Simulation summary

optB88-vdW predicts that half-Heusler TiCoAs has a calculated smallest direct gap of 1.973 eV.

MN15 gives ordered Ge0.25Si0.75 in No. 115 a calculated smallest direct gap of 2.393 eV.

PBEsol predicts that LaSeO in No. 139 (constrained to the LaSO lattice) has a calculated smallest direct gap of 1.183 eV.

HSE06 predicts that Pb2Zn3STe4 in No. 160 has a calculated smallest direct gap of 1.005 eV and a hole mass (harmonic mean over directions) of 0.337 m_e.

WC gives ordered Ga0.25Al0.75Sb in No. 215 a calculated smallest direct gap of 0.678 eV.

HSE06 predicts that Pb3Ge2Se2Te3 in No. 160 has a calculated smallest direct gap of 1.101 eV.

HSE06 predicts that MgCu2SiSeTe3 in No. 8 (+2.25% isotropic strain within the (001) plane) has a calculated smallest direct gap of 1.550 eV, an energy relative to the unstrained cell of 5.219 meV/atom and a mean in-plane stress, positive in tension of 1.374 GPa.

sX-LDA predicts that ordered Cs0.5Na0.5ZnSb in No. 164 has a calculated smallest direct gap of 0.918 eV.

HSE06 gives Ba2MgO2Cl2 in C2/m a calculated smallest direct gap of 5.356 eV.

r2SCAN+D3(BJ) gives ordered In0.5Ga0.5BiS in No. 8 (strained +3.38% in shear between [001] and [010]) a calculated smallest direct gap of 0.645 eV.

r2SCAN+D3(BJ)-ATM gives calcium dioxide in No. 33 (-3% (001) biaxial strain, out-of-plane dimension fixed) a calculated smallest direct gap of 4.357 eV.

WC predicts that KAlSe2 in No. 5 has a calculated smallest direct gap of 2.861 eV.